reduced-density amorphous InGaZnO₄ (ρ = 5.53 g cm⁻³), In atom (neighbours O at 2.10, 2.11, 2.12, 2.14 and 2.35 Å; nearest metal Zn at 2.99 Å; 4.77 Å from the defect) at an O vacancy (charge +1; the missing O was bonded to 2 In and 1 Ga; nearest metals Ga at 1.8 Å, In at 2.4 Å, In at 3.0 Å, Zn at 3.1 Å and In at 3.4 Å) | r²SCAN (remark: not checked against measurements; a learned potential made the glass; it may ionize in a larger cell; this method's Ga and In couplings were 30 to 70% too small in two measured radicals; the isotropic part lacks core polarization; this form is never the stable one in HSE06) | a_iso(¹¹⁵In) 140 MHz | smallest-magnitude eigenvalue of the In-115 hyperfine matrix 137 MHz | intermediate-magnitude principal value of the ¹¹⁵In hyperfine tensor 138 MHz | principal hyperfine parameter Aii of ¹¹⁵In (largest in magnitude) 143 MHz